{"compound": "Ti₄VGe₃(101) surface", "space_group": "I4/mcm, tetragonal", "system": "6.6 Å film", "method": "HSE06", "density of states within about 0.2 eV of the Fermi level [states/eV per atom]": 0.522}
{"compound": "La₂Co₂Ge₂N(010) surface", "space_group": "C2/m, monoclinic", "system": "9.8 Å film", "method": "HSE06", "density of states within about 0.2 eV of the Fermi level [states/eV per atom]": 0.552}
{"compound": "FePt₂Au(110) surface", "space_group": "P4/mmm, tetragonal", "system": "3.9 Å film", "method": "v2-sregTM", "density of states within about 0.2 eV of the Fermi level [states/eV per atom]": 0.775, "spin polarisation near the Fermi level [%]": -48.46, "largest spin moment on one atom [μB]": 3.249}
{"compound": "SrPd₂GaSn", "space_group": "P4/nmm, tetragonal", "method": "r²SCAN", "density of states within about 0.2 eV of the Fermi level [states/eV per atom]": 0.541}
{"compound": "SrScAs", "space_group": "P4/nmm, tetragonal", "method": "LDA", "density of states within about 0.2 eV of the Fermi level [states/eV per atom]": 0.984}
{"compound": "rock-salt plutonium bismuthide(110) surface", "system": "13.4 Å film", "method": "PBEsol+SOC", "remark": "not the ground state", "density of states within about 0.2 eV of the Fermi level [states/eV per atom]": 3.844, "largest spin moment on one atom [μB]": 4.978, "largest orbital moment on one atom, in size [μB]": 2.957}
{"compound": "NiVO4", "space_group": "C2/m", "system": "(001) surface, 18.0 Å film", "method": "PBEsol", "density of states within about 0.2 eV of the Fermi level [states/eV per atom]": 0.306, "spin polarisation near the Fermi level [%]": 3.93, "largest spin moment on one atom [μB]": 0.840}
{"compound": "PtAgBi₂(101̄0) surface", "space_group": "P3̄m1, trigonal", "system": "11.5 Å film", "method": "optB88-vdW", "density of states within about 0.2 eV of the Fermi level [states/eV per atom]": 0.441}
{"compound": "half-Heusler MgPdSb(110) surface", "space_group": "F4̄3m, cubic", "system": "19.9 Å film", "method": "HSE06", "density of states within about 0.2 eV of the Fermi level [states/eV per atom]": 0.344}
{"compound": "RuIr3", "space_group": "Pm-3m", "system": "(111) surface, 4.4 Å film", "method": "LDA", "remark": "doubtful", "density of states within about 0.2 eV of the Fermi level [states/eV per atom]": 1.663}
{"compound": "CoPt₂", "space_group": "I4/mmm, tetragonal", "method": "HISS", "density of states within about 0.2 eV of the Fermi level [states/eV per atom]": 0.306, "spin polarisation near the Fermi level [%]": -11.71, "largest spin moment on one atom [μB]": 2.471}
{"compound": "ZrCoPt₂", "system": "(100) slab, about 8 Å thick ({110} on the underlying tetragonal axes), with Ni for the outermost Co", "method": "r²SCAN", "density of states within about 0.2 eV of the Fermi level [states/eV per atom]": 0.863, "spin polarisation near the Fermi level [%]": -39.98, "largest spin moment on one atom [μB]": 1.886}